PBEsol run on amorphous SiO2 surface carrying 4.1 × 10¹⁴ OH/cm², band of the Si-O stretch of O bonded to Hf and Si (mixed with the antisymmetric Hf-O stretch of O bonded to Hf and Si; the lower in wavenumber of 2 such; one mode per cell) at the reacting site after the step (O)2HfCl2* + H2O → (O)2HfCl(OH)* + HCl (earlier: HfCl4 binds at O-H and loses Cl as HCl, then the grafted group loses Cl as HCl to another O-H), 1.5 nm² cell (remark: not checked against measurements; one small patch, and a learned potential made the glass; the product may have lower forms; rough, from few k-points) finished: absolute IR intensity A per cell (E ∥ surface, both directions summed) = 1200 km/mol